DFT results

At the r2SCAN+rVV10 level, Cu(IO₃)(OH) in Pnma shows a magnitude of the spin contribution to the copper magnetic moment in the presence of SOC of 0.66 μ_B. According to r2SCAN+U, CaV₂O₄ in R3m has a hull distance of 136 meV/atom and a crystal density of 4.04 g/cm^3. According to DFT (r2SCAN), Mn₂Ni₅Al in Fmmm has a largest local spin moment inside an integration sphere of 3.55 μ_B. According to r2SCAN+SOC, Li₂CaH₄ in I4₁/amd has a VB spin splitting of 0.00 meV, a spin-splitting parameter α of the valence band of 0.00 eV Å, a conduction band spin-splitting energy of 0.00 meV and a conduction-band spin-splitting coefficient α of 0.00 eV Å. At the DFT (r2SCAN) level, CaAgZn₅ in Pnma shows a calcium 3d density of states at the Fermi energy per eV per calcium atom of 0.35, a silver 4d density of states at the Fermi energy per eV per silver atom of 0.029 and a zinc 3d density of states at the Fermi energy per eV per zinc atom of 0.004. According to r2SCAN+U, SrNpIrO₆ in P-31c has a magnitude of the spin contribution to the neptunium magnetic moment in the presence of SOC of 1.07 μ_B and a magnitude of the spin contribution to the iridium magnetic moment in the presence of SOC of 0.41 μ_B. At the r2SCAN+rVV10 shifted to the HSE06 gap level, Cs2Sc2US6 in C2/m shows a refractive index n for 589 nm light polarised normal to (001) of 2.09, a refractive index for 589 nm light polarised at an angle of 23° to the a-axis of 2.28 and a n (λ = 589 nm, E at 23° to b) of 2.30. At the r2SCAN+rVV10 shifted to the HSE06 gap level, Ca₃CdBr₈ in R-3m shows a direct-transition absorption onset at α = 1 × 10⁴ cm⁻¹ of 4.38 eV, a computed offset of the absorption onset above the band gap of 0.09 eV, a direct-transition absorption onset at α = 10 × 10⁴ cm⁻¹ of 5.66 eV, an optical absorption coefficient for vertical transitions at a wavelength of 589 nm of 0.00 per μm and a maximum theoretical PV efficiency for a 0.5-micrometer-thick absorber (direct absorption only) of 0.0 %.